{"compound": "O vacancy near the amorphous SiO2/β-Ga2O3(-201) interface", "system": "2.9 Å into the β-Ga2O3 from interface 1, at a site bonded to 4 Ga", "method": "TASK", "remark": "one site in one model; not converged with the cell's size; the same calculation in HSE06 missed its lab check", "defect transition energy (+2/0) measured upward from the top of the β-Ga2O3 valence band [eV]": 2.29, "defect transition energy (0/-2) measured upward from the top of the β-Ga2O3 valence band [eV]": 3.11}